Calculated properties

one Na atom on free-standing pristine monolayer 1H-WSe2, at 4% biaxial tension; r2SCAN+rVV10 (remark: this method missed its lab check); binding energy (at its deepest site, against the free atom, positive if bound): 1.42 eV; energy relative to the free atom (at the transition state for passing through): 2.59 eV; energy relative to bulk Na (at its deepest site): -0.28 eV; energy relative to bulk Na (at the transition state for passing through): 3.72 eV
β-Si₃N₄(0001) with surface densities of 6.0 nm⁻² for NH₂ and 6.0 nm⁻² for NH, band of the antisymmetric N-H stretch of weakly hydrogen-bonded NH2 bonded to Si (the lower in wavenumber of 2 such; 2 modes per cell) at the reacting site after the step N-H* + HfI4 → N-HfI3* + HI, cell area 1.5 nm²; r2SCAN+rVV10 (remark: such values missed their lab check in r2SCAN+rVV10; the product may have lower forms); harmonic wavenumber of the band's lowest mode: 3558 cm-1; harmonic wavenumber of the band's highest mode: 3580 cm-1
diffusion of the Co self-interstitial along the coincidence interface of Si-terminated CoSi2(111) with bcc Ta(110), matched at 5:8 surface cells, rotated by 24.7°, Ta strained by 0.5% and -1.5%; RPBE (remark: the same calculation in r2SCAN missed its lab check; an idealized interface); migration barrier (along [-101]): 2.24 eV; migration barrier (along [1-21]): 2.24 eV; migration barrier in the easiest direction minus the bulk's: -0.09 eV; migration barrier in the easiest direction minus the bulk's, plus the segregation energy: 0.06 eV
zinc-blende GaAs (F-43m), Mg on Ga's site next to interstitial H, charge 0; DFT-r2SCAN (remark: such values missed their lab check, which had only other elements; one k-point can split like atoms by about 0.3 eV); initial-state Ga 2p binding-energy shift from the perfect crystal (mean over 2 atoms 3.7 Å from the defect's centre): 0.06 eV; initial-state Ga 2p binding-energy shift from the perfect crystal (one atom 3.8 Å from the defect's centre): 0.19 eV; initial-state Ga 2p binding-energy shift from the perfect crystal (mean over 2 atoms 3.9 Å from the defect's centre): -0.05 eV; initial-state Ga 2p binding-energy shift from the perfect crystal (mean over 3 atoms 4.3 Å from the defect's centre): -0.08 eV; initial-state Ga 2p binding-energy shift from the perfect crystal (mean over 2 atoms 4.5 Å from the defect's centre): -0.07 eV
CH₂C(O)CHCO_ads on rhodium (100); rev-vdW-DF2; shortest bond from adsorbate C to surface Rh: 2.00 Å; shortest bond from adsorbate O to surface Rh: 2.07 Å; C-H bond length within the adsorbate: 1.09 Å; longest C-C bond length within the adsorbate: 1.45 Å; longest C-O bond length within the adsorbate: 1.35 Å
hydroxylated α-cristobalite SiO₂(101) (single silanols, 4.9 OH/nm²), reaction O-Mg(C5H5)* + H2 → O-MgH* + CpH (co-reactant's ligand exchange; following O-H* + MgCp2 → O-Mg(C5H5)* + CpH; the grafted Mg is bonded to one O and one OH of the surface), 1.63 nm² supercell; transition-state theory on HSE06-D3(BJ)//r2SCAN+rVV10 with a ωB97M-V cluster correction (remark: r2SCAN+rVV10 missed its lab check on barriers); log10 of the rate of crossing the barrier in s⁻¹ (from the gas at 1 Torr, per free site, 100 °C): -13.4; log10 of the rate of crossing the barrier in s⁻¹ (from the gas at 1 Torr, per free site, 200 °C): -9.8; log10 of the rate of crossing the barrier in s⁻¹ (from the gas at 1 Torr, per free site, 300 °C): -7.5; log10 of the rate of crossing the barrier in s⁻¹ (from the gas at 1 Torr, per free site, 400 °C): -5.8
interface-adjacent O interstitial in the HfO₂/GaN(0001) heterostructure, 1.0 Å into the amorphous HfO2 from interface 1, the Ga face, (0001), of GaN against HfO2, bonded to 2 Ga + 1 N at charge +2, bonded to 1 Ga + 2 Hf at charge -2; DFT-HSE06 (remark: one site in one model; a metastable level; the defect moves or rebonds away from this site; its depth differs with its charge; this method missed its lab check; includes rebonding); vertical level above valence band of GaN (charge +1 to 0): 2.29 eV; relaxation energy after the vertical transition (charge +1 to 0): 1.82 eV; mass-weighted displacement ΔQ between the charge states (+1/0): 19.8 amu^½ Å
the reaction Hf(MeCp)2(CH3)* → Hf(MeCp)2* + CH3* on Hf/N-terminated HfN(100); RPBE//rev-vdW-DF2 (remark: this method puts whole depositions too far uphill); reaction energy (each species adsorbed separately): -0.60 eV
a Si vacancy with added 3 H near the interface of nitrided SiO2 on 4H-SiC(11-20), 2.2 Å into the 4H-SiC from interface 1; TASK (remark: one site in one model; one charge is only metastable; the defect moves or rebonds away from this site; includes a wider rearrangement of the stack; its depth differs with its charge; the same calculation in HSE06 missed its lab check); transition level above valence band of 4H-SiC (+3/+1): -0.95 eV; transition level above valence band of 4H-SiC (+2/+1): -2.06 eV
gaseous BMe, name: methylboron; binary-encounter-Bethe (BEB) theory on G0W0 levels//ωB97X-D3(BJ) (remark: not checked against measurements); electron energy at the peak of the ionization cross section: 66 eV
m-HfO₂, substitutional lithium on the hafnium site, charge -1, C1 symmetry, local vibrational mode: the only one, mainly a stretch of O-O; DFT-r2SCAN (remark: its lab check passed, but had no case like this; may lie within the host's longitudinal optical band); harmonic wavenumber: 863 cm-1; harmonic wavenumber (¹⁸O in place of ¹⁶O at the defect's O): 839 cm-1; harmonic wavenumber (¹⁸O in place of ¹⁶O at an O 1.49 Å from the defect's O): 838 cm-1
tetragonal ordered Mg₀.₅Zn₀.₅Se (P4̄m2, No. 115), substitutional tellurium on the selenium site, chemically ordered alloy; r2SCAN+rVV10 with HSE06 band edges; highest stable charge: 1 e; lowest stable charge: 0.00 e
Si(001)-(2×1) with all other surface sites capped by H, reaction SiF4(g) → SiF3* + F* (dissociative adsorption) at neighbouring atoms of two dimers in one row (bare Si and bare Si), 2.36 nm² surface cell; RPBE//r2SCAN+rVV10 (remark: r2SCAN+rVV10 missed its lab check on barriers); activation barrier (from the adsorbed state): 0.39 eV; transition-state energy (relative to the separated reactants): 0.58 eV; reverse barrier: 2.27 eV; overall barrier (largest rise from any state to a later one): 0.58 eV
vacancy-compensated La-doped Pca2₁ HfO₂, La on 6.25% of cation sites and vacancies on 1.56% of O sites, (001) thin film, in-plane biaxial strain 0%, one Hf₃₀La₂O₆₃ quasirandom supercell, homogeneous ferroelectric switching along the Pbcm path in which O²⁻ penetrates the cation planes; DFT (LDA) (remark: the same calculation in r2SCAN+rVV10 missed its lab check; real films switch at far lower fields); intrinsic coercive field from the path's steepest slope (forward): 18.6 MV/cm; intrinsic coercive field from the path's steepest slope (backward): 18.3 MV/cm
HfSiO4 (I41/amd), Fe migration by the interstitial mechanism, path: the lowest for long-range travel along one line, charge 0; DFT-r2SCAN (remark: the supercell may bias an open shell's anisotropy; not checked against measurements); lowest principal value of the saddle's elastic dipole less the ground state's orientation average (positive if it expands the crystal): 0.3 eV; middle principal value of the saddle's elastic dipole less the ground state's orientation average (positive if it expands the crystal): 1.0 eV; highest principal value of the saddle's elastic dipole less the ground state's orientation average (positive if it expands the crystal): 4.2 eV
neutral complex [Sn(H₃SiO₄)₂(H₂O)₂] in water, seesaw, singlet, ligand bound by 2 O, protonated at O ×6; ligand, in any protonation state: silicate; B3LYP-D4/C-PCM with no outer waters; bond length from Sn to the ligand's O: 2.102 Å; shortest bond length from Sn to water: 2.633 Å; longest bond length from Sn to water: 2.643 Å
gas-phase abstraction pathway from Al(CH₃)₃ + CF₃ to Al(CH₂)(CH₃)₂ + CHF₃; ωB97M-V//ωB97X-D3(BJ); reaction enthalpy at 298 K: -34.5 kJ/mol; Gibbs energy of reaction at 100 °C and 1 bar: -36.2 kJ/mol; Gibbs energy of reaction at 200 °C and 1 bar: -37.0 kJ/mol; Gibbs energy of reaction at 300 °C and 1 bar: -37.9 kJ/mol; Gibbs energy of reaction at 400 °C and 1 bar: -38.9 kJ/mol
amorphous InGaO_x (In/Ga = 1/1), O atom (bonded to 1 In and 2 Ga; 2.48 Å from the defect) at interstitial H (charge +1; as a hydroxyl; nearest metals Ga at 2.4 Å, Ga at 2.5 Å, Ga at 2.5 Å, Ga at 2.6 Å and In at 3.2 Å); LAK on r2SCAN geometries (remark: such values missed their lab check; a learned potential made the glass); quadrupole coupling C_Q of ¹⁷O: 5.01 MHz
the aqueous cleavage of the Si-O bond of Si-OH at a corner of the cage Si4O6, whose other corners bear H (a cluster model of SiO2) by water (helped by H3PO4), 3 further explicit waters, etchant at 1 mol/L, associative path; PBE0-D3(BJ)/SMD//B3LYP-D4 (remark: this method missed its lab check; a structure keeps a stray imaginary mode); Gibbs energy barrier at 25 °C (largest rise from the reactants or any minimum reached first): 52.4 kJ/mol; log10 of the Eyring rate per bond in s⁻¹ (25 °C, 1 mol/L of etchant): 3.6
amorphous InGaZnO_x (In/Ga/Zn molar ratio 3/2/1), Ga atom (bonded to 5 O; to 4 O without the defect; 2.67 Å from the defect) at an O vacancy (charge +2; the missing O was bonded to 1 In, 2 Ga and 1 Zn; nearest metals In at 2.3 Å, Zn at 2.4 Å, Ga at 2.6 Å, Ga at 2.7 Å and Ga at 3.1 Å); LAK on r2SCAN geometries (remark: such values missed their lab check; a learned potential made the glass); quadrupole coupling C_Q of ⁷¹Ga: 20.8 MHz
antiparallel-stacked AlTe bilayer (GaSe structure) in AbbA/BaaB stacking, stacking order: bottom → top, anions: uppercase; rev-vdW-DF2 (remark: not checked against measurements; sensitive to the choice of valence shells); interlayer spacing between the facing atomic planes: 3.510 Å
cubic diamond (C), substitutional cadmium atom, charge -1, spin 1/2, about C3v symmetry, nucleus: C with 3 C at 1.49 Å and 1 Cd at 1.94 Å, with the most spin; DFT-HSE06; isotropic ¹³C hyperfine coupling a: 71.6 MHz; axial ¹³C hyperfine coupling b (A∥ = a + 2b): 56.0 MHz; net spin on the atom (in its Voronoi cell): 0.451 electrons; net s spin on the atom (in its PAW sphere): 0.020 electrons; net p spin on the atom (in its PAW sphere): 0.303 electrons
interstitial F in amorphous InGaZnO4 of low density (5.53 g/cm³); HISS (remark: a learned potential made the glass; not checked against measurements; a lower hop is often missed; one hop doesn't show how mobile it is); standard deviation over sites of the lowest single-hop barrier (charge -1, F moves to another place): 0.53 eV
V2N (P-31m), Na on V's site, rich limits set by the pure elements or spontaneous vacancies, ignoring other compounds; RPBE on r2SCAN geometries (remark: not checked against measurements); solution energy (V-rich, Na from bulk Na): 3.44 eV; solution energy (N-rich, Na from bulk Na): 2.17 eV